First-principles data

Q: What does DLPNO-CCSD(T)/CBS//B3LYP-D4 plus ωB97M-V/SMD solvation give for the aqueous cleavage of the Si-O bond of Si(OH)2F-OH by HF2⁻ with NH4⁺ (reactants plus 3 explicit H2O, preformed etchant complex conc. 1 M, associative mechanism) (remark: this method missed its lab check)?
A: The free energy of the pre-reaction complex with respect to the isolated reactants at 25 °C is 6.0 kJ mol⁻¹, the G(TS1) − G(separated reactants) for Si–F bond formation with H transfer at 25 °C is 34.8 kJ mol⁻¹, the Gibbs free energy of the first intermediate (adduct) relative to the separated reactants at 25 °C is 9.1 kJ mol⁻¹, the ΔG of the second intermediate vs. separated reactants (adduct, 25 °C) is 22.1 kJ mol⁻¹, the ΔG(TS3, Si–O cleavage) vs. separated reactants at 25 °C is 28.6 kJ mol⁻¹ and the G_rel of the product complex (25 °C, reference: infinitely separated reactants) is -18.1 kJ mol⁻¹.